{"formula": "zinc-blende GaAs", "sg": "F-43m", "case": "interstitial Ta, net spin 3 μB at charge +2 and 2 μB at charge +1", "xc": "HISS", "remark": "such barriers missed their lab check, and real ones can be far lower", "ΔE_b for e⁻ capture (Marcus), initial charge state +2 [eV]": 0.18, "ΔE_b for hole capture, q = +1 (classical, from potential energy curves along the configuration coordinate) [eV]": 1.16, "Marcus-theory energy barrier to hole capture, initial charge +1 [eV]": 0.89}
{"formula": "hexagonal AlN (P63mc) in which Ge substitutes for 1.39% of the Al (dopant concentration 6.7×10²⁰ cm⁻³)", "case": "neutral dopants arranged periodically, fixed undoped r2SCAN cell, without spin-orbit interaction", "xc": "TASK on r²SCAN geometries", "remark": "not checked against measurements", "computed average majority-spin in-gap impurity band energy relative to the VBM [eV]": 4.25, "computed E_min − E_VBM for the majority-spin impurity band in the gap [eV]": 4.18, "computed in-gap IB maximum, E_max − E_v (majority spin) [eV]": 4.28, "occupancy of the majority-spin in-gap impurity band [%]": 100, "proportion of the impurity-induced majority-spin gap states residing on germanium [%]": 36, "contribution of the atoms neighboring Ge to the majority-spin in-gap impurity band [%]": 51}
{"formula": "β-Si3N4(10-10) with surface group densities of 4.5 nm⁻² for NH2 and 4.5 nm⁻² for NH", "case": "etch step (*N)SiF3 + H2O(g) → *NH + SiF3(OH)(g) (H2O breaking the last Si-N back bond; once the site has reacted with 2 HF; the site also has a dative bond to *NH2), A_cell = 1.32 nm²", "xc": "rev-vdW-DF2//r²SCAN+rVV10", "remark": "not checked against measurements", "reactant adsorption energy (negative if bound) [eV]": -0.62, "energy of reaction for infinitely separated reactants and products [eV]": -0.05}
{"formula": "surface reaction ScI3* + H* → ScI2* + HI* on an Al/Sc-terminated Al3Sc(111) slab precovered with 10.3 H adatoms per nm²", "case": "slab cell with a surface area of 1.16 nm²", "xc": "harmonic transition-state theory on rev-vdW-DF2", "remark": "this method missed its lab check on clean surfaces' barriers; the path's real top is probably higher; only an estimate, as no saddle converged; may be too fast, as any rise to the separated fragments isn't counted", "log10 of the forward rate constant in site⁻¹ s⁻¹ at 200 °C and unit coverages": -11.0, "log10 of the forward rate constant in site⁻¹ s⁻¹ at 300 °C and unit coverages": -6.5, "log10 of the forward rate constant in site⁻¹ s⁻¹ at 400 °C and unit coverages": -3.3}
{"formula": "an O vacancy near the interface of HfO2 on Ga-terminated GaAs(001)", "case": "3.5 Å into the amorphous HfO2 from interface 2, the lower cation-terminated (001) face of GaAs against HfO2, at a site bonded to 2 Hf, Fermi level at the VBM of GaAs, against O2 molecules", "xc": "DFT (r2SCAN)", "remark": "one site in one model; not checked against measurements", "defect formation energy in charge state +1 [eV]": 4.72}
{"formula": "amorphous phase of In-Ga-Zn-O with 3:1:1 cation stoichiometry", "case": "O atom (bonded to 2 In and 2 Zn; 3.03 Å from the defect) at an O vacancy holding one H (charge +1; as H on metal; the missing O was bonded to 2 In and 2 Zn; nearest metals Zn at 1.5 Å, In at 2.2 Å, In at 2.3 Å, Zn at 2.3 Å and Zn at 3.4 Å)", "xc": "LAK on r²SCAN geometries", "remark": "such values missed their lab check; a learned potential made the glass", "¹⁷O quadrupole coupling constant (C_Q) [MHz]": -1.96}
{"formula": "quartz-type GeO2", "case": "interstitial Al atom (Al_i), at the energy minimum of the migration path", "xc": "DFT-PBEsol", "remark": "a rival form or path lies close; not checked against measurements", "lowest eigenvalue of the elastic dipole tensor in charge state +3, with the Fermi level at the VBM (positive for lattice expansion) [eV]": -1.2, "median eigenvalue of P_ij for q = +3 and E_F = E_v (positive = lattice expansion) [eV]": -0.1, "highest elastic dipole principal value for the defect with charge +3, Fermi level at the top of the valence band (expansion positive) [eV]": 3.1}
{"formula": "amorphous phase of In-Ga-Zn-O with 1:1:2 cation stoichiometry", "case": "O atom (neighbours Ga at 1.84 Å (which has 4 O), Zn at 1.95 Å (4 O), In at 2.04 Å (5 O); 2.58 Å from the defect) at interstitial H (charge -1; as H on metal; nearest metals Zn at 1.7 Å, Ga at 1.7 Å, Zn at 2.6 Å, Ga at 3.2 Å and In at 3.3 Å)", "xc": "DFT (r2SCAN)", "remark": "such values missed their lab check; a learned potential made the glass; usually not the lowest form at this charge; includes a lasting rearrangement of the glass", "¹⁷O quadrupole coupling constant (C_Q) [MHz]": 4.25, "η_Q": 0.47}
{"formula": "clean GaN(000-1)-2×2 with Ga adatoms", "case": "neutral Y atom on Ga's site, 1.05 nm² cell", "xc": "RPBE//r²SCAN+rVV10", "remark": "r2SCAN+rVV10 missed its lab check", "segregation energy, sixth layer → adatom position, negative if favourable [eV]": -2.71, "segregation energy from the sixth atomic layer to the second atomic layer, negative if favourable [eV]": -2.13, "energy change on moving the atom from the sixth to the fourth layer [eV]": -0.12}
{"formula": "Si", "case": "interstitial Cr atom next to a substitutional Ga atom (Cr_i–Ga_Si), lowest-energy structure taken separately for each charge", "xc": "hybrid DFT (HSE06)", "CTL (+1/0) referenced to the valence band edge, cell volume changed hydrostatically by -1.5% [eV]": 0.270, "CTL (+1/0) referenced to the valence band edge, cell volume changed hydrostatically by +1.5% [eV]": 0.272, "defect level (+1/0) above E_v with -2% biaxial strain in the (001) plane, in the energetically preferred orientation [eV]": 0.259, "defect level (+1/0) above E_v with +2% biaxial strain in the (001) plane, in the energetically preferred orientation [eV]": 0.172, "defect level E(+1/0) − E_v in the most stable orientation, uniaxially stressed along [110] to -1% strain [eV]": 0.230, "defect level E(+1/0) − E_v in the most stable orientation, uniaxially stressed along [110] to +1% strain [eV]": 0.250}
{"formula": "gas-phase reaction Ta(CH3)(NH2)2Cl2 + NH3 → Ta(NH2)3Cl2 + CH4", "xc": "PW6B95-D3(BJ)//ωB97X-D3(BJ)", "remark": "the same calculation in ωB97M-V missed its lab check on transition metals' reaction enthalpies", "enthalpy of reaction at 298 K [kJ mol⁻¹]": -107.8}
{"formula": "hexagonal MoP", "sg": "P-6m2", "case": "freestanding (0001) thin film (t = 2.39 nm), thickness 15 atomic layers, two Mo-terminated surfaces, T = 300 K, I ∥ [11-20], resolved by atomic-sphere weights", "xc": "DFT (r2SCAN)", "fraction of the ballistic conductance carried by layer 8 from the top (P) [%]": 0.9}
{"formula": "formation of (CH3)3CNH* and H* from (CH3)3CNH2* on the Mo(110) slab with Cp preadsorbed at a surface density of 2.3 nm⁻²", "case": "slab cell with a surface area of 1.75 nm²", "xc": "harmonic transition-state theory on rev-vdW-DF2", "remark": "this method missed its lab check on clean surfaces' barriers; any barrier to entering the layer is left out; may be too fast, as any rise to the separated fragments isn't counted", "base-10 logarithm of the reaction probability per incident gas molecule at 300 °C, if not blocked by the layer": -0.8}
{"formula": "Pca2_1 HfO2 (100) slab in vacuum (6 cation layers)", "case": "polar axis c, 1×2 cell, bare, doped with 1 La for Hf and 1 F for O per 51 Å² cell, dopants in the middle layers", "xc": "r²SCAN+rVV10", "remark": "not checked against measurements", "solution energy of La taking up hexagonal La2O3 and HF and giving off monoclinic HfO2 and H2O [eV per La]": -0.102, "vacuum-level step change abs(ΔE_vac(doped) − ΔE_vac(undoped)) [eV]": 0.11}
{"formula": "arsenic dangling bond with two Ga and one In back-bond neighbors near the interface between Al2O3 and In0.5Ga0.5As(110)", "case": "1.1 Å into the In0.5Ga0.5As from interface 2, the lower (110) face of In0.5Ga0.5As against Al2O3, total charge -1, reaction: As-H + H in a bond of the channel → bare As + H2", "xc": "r²SCAN + transition-state theory with a kT/h prefactor", "remark": "one path at one site in one model; the reactants have a lower arrangement; not checked against measurements", "log10 of the ZPE-corrected forward rate constant in s⁻¹ at 125 °C": 7.9, "log10 of the ZPE-corrected forward rate constant in s⁻¹ at 400 °C": 10.2}
{"formula": "bare NiAl(110)", "case": "F atom (bonded to Al of the surface) of reacted SF4 (split into S (on Al and Ni), 2 × F (on Al and Ni) and 2 × F (on Al)), coverage 1.08 per nm²", "xc": "PBEsol ΔSCF on r²SCAN+rVV10 geometries", "remark": "not checked against measurements; other products may be lower", "ΔE_B(F 1s) + Φ(adsorbate-free surface), relative to the average over 4 F bonded to S in gaseous SF4 [eV]": -4.94}
{"formula": "lead-doped 3C-SiC (F-43m) with [Pb_Si] = 7.6×10²⁰ cm⁻³ (1.56% of that sublattice)", "case": "neutral dopants arranged periodically, fixed undoped r2SCAN cell, without spin-orbit interaction", "xc": "DFT (r2SCAN)", "remark": "not checked against measurements", "ΔE on doping of the lowest split VBM level [eV]": -0.334, "Bloch spectral weight of the lowest level of the split VBM [%]": 11, "energy of the second-lowest VBM-derived level in the doped crystal relative to the undoped VBM [eV]": 0.042, "spectral weight of the second-lowest sublevel of the split valence band edge [%]": 86}
{"formula": "bare Cu(111)", "case": "C atom (bonded to 3 H and N; one of 6 alike) of intact adsorbed P(NMe2)3, coverage 1.14 per nm²", "xc": "RPBE ΔSCF on r²SCAN+rVV10 geometries", "remark": "its lab check passed, but had no case like this; the hole is probably overscreened in this small cell", "C 1s core-level binding energy relative to E_F (calibrated against one experimental peak) [eV]": 285.63}
{"formula": "second transition state in the aqueous cleavage of the Si-O bond of Si(OH)2-O in the ring Si(OH)2O(SiH2O)4 (a cluster model of SiO2) by H2F3⁻", "case": "3 further explicit waters, etchant at 1 mol/L, associative path; at this point: Si-O breaks and 2 H transfers", "xc": "B3LYP-D4/C-PCM", "r(Si–O_leaving) [Å]": 1.944, "imaginary frequency magnitude [1/cm]": 373}
{"formula": "H_i in a-In-Sn-Zn-O (In:Sn:Zn = 1:1:1)", "case": "number of atoms: 150, sample index: 5", "xc": "HSE06 + transition-state theory with r²SCAN prefactors", "remark": "a learned potential made the glass; the activation energy is too high, to judge by measurements on In-Ga-Zn oxides", "log10 of the defect diffusion coefficient in cm²/s for charge state +1 at 100 °C": -19.2, "log10 of the defect diffusion coefficient in cm²/s for charge state +1 at 200 °C": -15.2, "log10 of the defect diffusion coefficient in cm²/s for charge state +1 at 300 °C": -12.7, "log10 of the defect diffusion coefficient in cm²/s for charge state +1 at 400 °C": -10.9}
{"formula": "gaseous triplet RhH2(NH2)(PF3)3", "xc": "ωB97X-D3(BJ)", "remark": "a species has a lower, rearranged form; a species is a high-lying triplet, not what would really form", "μ [D]": 3.42}
{"formula": "In-Ga-O in the amorphous phase (In:Ga at. ratio 1:2)", "case": "Ga atom (bonded to 4 O; 3.66 Å from the defect) at an O vacancy (charge +2; the missing O was bonded to 3 Ga; nearest metals Ga at 2.2 Å, Ga at 2.6 Å, Ga at 2.6 Å, Ga at 3.1 Å and Ga at 3.2 Å)", "xc": "DFT (r2SCAN)", "remark": "such values missed their lab check; a learned potential made the glass; includes a lasting rearrangement of the glass", "NQCC C_Q for Ga-71 [MHz]": 33.1, "η_Q": 0.60}
{"formula": "clean hexagonal La2O3(0001) slab", "case": "ordered monolayer of the thiol C12H26S (R-SH → RS* + H*, R = dodecyl, H* on a surface anion), molecular coverage 3.74 nm⁻², 2 per periodic cell", "xc": "r²SCAN+rVV10 on rev-vdW-DF2 geometries", "remark": "this kind of calculation missed its lab check; such changes were mostly too negative; includes a rearrangement of the surface", "change in work function after coating, taken as the vacuum-level step with band bending neglected [eV]": -0.41}
{"formula": "breaking of the Si-C bond by H2O attack on SiF3-CH3 (a molecular model of low-k organosilicate) in aqueous media", "case": "1 further explicit water, in pure water, an alternative to the lowest path found, associative path", "xc": "DLPNO-CCSD(T)/CBS//B3LYP-D4 plus ωB97M-V/SMD solvation", "remark": "this method missed its lab check; a structure keeps a stray imaginary mode", "Gibbs free energy barrier at 25 °C (largest rise from the reactants or any preceding minimum) [kJ mol⁻¹]": 178.8}
{"formula": "cubic ZrC", "sg": "Fm-3m", "case": "vacancy-mediated migration of Zn, substitutional on the C site, paired with a C vacancy, chemical potentials limited by the elemental phases or spontaneous vacancy formation, competing compounds neglected", "xc": "RPBE on r²SCAN geometries", "remark": "the same calculation in r2SCAN missed its lab check; diffusion in real samples may be far faster", "activation energy for diffusion including vacancy formation in the zirconium-rich limit [eV]": 2.91, "activation energy for diffusion including vacancy formation in the carbon-rich limit [eV]": 3.78}
{"formula": "amorphous As2Se3", "case": "one N2 molecule", "xc": "PBE0-D3(BJ) on r²SCAN+rVV10 geometries", "remark": "not checked against measurements; a learned potential made the glass; in some cells one of the path's saddles is unconfirmed, so the barrier may be too low, or a lower path may be missing, or the top is approximate, as no saddle converged, or what the saddle joins is unconfirmed, or the barrier is only a lower bound for its path", "overall permeation barrier along the optimal minimum-energy path (MEP) through the glass, referenced to the isolated gas species (5-cell median) [eV]": 0.86, "median diffusion barrier over 5 cells (highest point on the lowest-barrier path through the glass, relative to the lowest-energy site) [eV]": 0.98}
{"formula": "zinc blende SiGe", "case": "Ir atom occupying a Si lattice site (IrSi), an ordered alloy, charge 0, spin 1/2, about C3v symmetry, nucleus: Si with 4 Ge at 2.40 Å, 7.78 Å from the atom with the most spin, mean of 3 alike", "xc": "hybrid DFT (HSE06)", "atomic spin population (Voronoi partitioning) [electrons]": 0.010, "spin-up minus spin-down s occupation in the atom's PAW sphere [electrons]": 0.001, "site-projected net spin of p character (PAW sphere) [electrons]": 0.004}
{"formula": "GaN", "case": "interstitial Li atom next to a Ca atom occupying a Ga lattice site (Li_i–Ca_Ga), lowest-energy structure taken separately for each charge", "xc": "DD-r²SCAN", "remark": "not checked against measurements", "lowest eigenvalue of the elastic dipole tensor in charge state +1, with the Fermi level at the VBM (positive for lattice expansion) [eV]": 13.0, "median eigenvalue of P_ij for q = +1 and E_F = E_v (positive = lattice expansion) [eV]": 20.1, "highest elastic dipole principal value for the defect with charge +1, Fermi level at the top of the valence band (expansion positive) [eV]": 23.6}
{"formula": "Sb2Te3", "case": "knocked-on antimony atom, tetradymite, CN = 6 (Te), 140-atom cell, T = 0 K, r2SCAN+rVV10 cell parameters, knock-on direction ≈3° off [11-20] and 43° off the line to a bonded neighbour, straight path missing the Sb atom 4.3 Å ahead by 0.2 Å, E_PKA = 7.57 eV, single trajectory", "xc": "RPBE on r²SCAN geometries", "remark": "not checked against measurements", "stored energy of the relaxed damage [eV]": 2.30}
{"formula": "hafnon (HfSiO4)", "case": "P atom occupying a Si lattice site next to a B atom occupying a Si lattice site (PSi–BSi), lowest-energy structure taken separately for each charge", "xc": "hybrid DFT (HSE06)", "remark": "the supercell may bias an open shell's anisotropy; not checked against measurements", "lowest eigenvalue of the elastic dipole tensor in charge state +1, with the Fermi level at the VBM (positive for lattice expansion) [eV]": -20.2, "median eigenvalue of P_ij for q = +1 and E_F = E_v (positive = lattice expansion) [eV]": -11.1, "highest elastic dipole principal value for the defect with charge +1, Fermi level at the top of the valence band (expansion positive) [eV]": -4.9}
{"formula": "reaction AlI3* → AlI2* + I* on Al/Ir-terminated IrAl(110) precovered with 4.9 I per nm²", "case": "slab cell with a surface area of 1.02 nm²", "xc": "harmonic transition-state theory on RPBE//rev-vdW-DF2", "remark": "may be too fast, as any rise to the separated fragments isn't counted; the reactant is unbound in this method, so this means little", "log10(k_f/s⁻¹) at 200 °C": 6.8, "log10(k_f/s⁻¹) at 300 °C": 7.8, "log10(k_f/s⁻¹) at 400 °C": 8.5}
{"formula": "am-In2O3", "case": "O atom (bonded to 4 In at 2.10 to 2.19 Å), quenched sample no. 7, free of defects", "xc": "r²SCAN with semicore states", "remark": "such values missed their lab check; a learned potential made the glass", "¹⁷O quadrupole coupling constant (C_Q) [MHz]": -1.58}